First-principles data

RbMnAlTe3 (rubidium manganese aluminum telluride) [Cmcm] / r2SCAN+rVV10 / main component Vzz of the EFG tensor at Rb 1.21 ×10²¹ V/m² / EFG asymmetry (Rb) 0.17 / absolute value of the nuclear quadrupole coupling constant of rubidium 3.91 MHz / highest zero-field quadrupole resonance frequency of the Rb nuclei 1.97 MHz / main component Vzz of the EFG tensor at Mn 3.72 ×10²¹ V/m² / EFG asymmetry (Mn) 0.08
W3CoB3 (tungsten cobalt boride) [Cmcm] / r2SCAN meta-GGA / main component Vzz of the EFG tensor at Co 3.05 ×10²¹ V/m² / EFG asymmetry (Co) 0.23 / absolute value of the nuclear quadrupole coupling constant of cobalt 31.0 MHz / highest zero-field quadrupole resonance frequency of the Co nuclei 6.60 MHz
Sr2AgUS5 (strontium silver uranium sulfide) [Cmc21] / r2SCAN+rVV10 / main component Vzz of the EFG tensor at Ag 12.0 ×10²¹ V/m² / EFG asymmetry (Ag) 0.89
Mn15SnO24 (manganese tin oxide) [R-3] / r2SCAN+U / main component Vzz of the EFG tensor at Sn 2.90 ×10²¹ V/m² / EFG asymmetry (Sn) 0.00
stannite Cu2HgGeS4 / r2SCAN meta-GGA / main component Vzz of the EFG tensor at Cu -0.60 ×10²¹ V/m² / EFG asymmetry (Cu) 0.00 / absolute value of the nuclear quadrupole coupling constant of copper 3.19 MHz / highest zero-field quadrupole resonance frequency of the Cu nuclei 1.59 MHz / main component Vzz of the EFG tensor at Ge -1.08 ×10²¹ V/m² / EFG asymmetry (Ge) 0.00
ordered AgI0.5Br0.5 [I-42d] / r2SCAN+rVV10 / main component Vzz of the EFG tensor at Ag -0.50 ×10²¹ V/m² / EFG asymmetry (Ag) 0.41 / main component Vzz of the EFG tensor at I -1.26 ×10²¹ V/m² / EFG asymmetry (I) 0.00 / absolute value of the nuclear quadrupole coupling constant of iodine 21.0 MHz / highest zero-field quadrupole resonance frequency of the I nuclei 6.30 MHz
BaTi2(P2O7)2 [C2/c] / r2SCAN+U / main component Vzz of the EFG tensor at Ba 9.92 ×10²¹ V/m² / EFG asymmetry (Ba) 0.12 / absolute value of the nuclear quadrupole coupling constant of barium 56.6 MHz / highest zero-field quadrupole resonance frequency of the Ba nuclei 28.4 MHz
Rb4Au7Sn2 [R-3m] / r2SCAN meta-GGA / main component Vzz of the EFG tensor at Sn 6.54 ×10²¹ V/m² / EFG asymmetry (Sn) 0.00